| Formula | Case | Theory | Remark | ¹¹⁹Sn isotropic hyperfine parameter [MHz] | Anisotropic ¹¹⁹Sn hyperfine coupling constant b (A∥ = a + 2b) [MHz] |
|---|---|---|---|---|---|
| tetragonal rutile SnO2 | tin-site rhodium, charge 0, spin 1/2, about D2h symmetry, nucleus: Sn with 6 O at 2.06 to 2.07 Å, 3.7 Å from the atom with the most spin, mean of 4 alike | PBEsol on HSE06 geometries | the isotropic part lacks core polarization | 15.9 | 0.47 |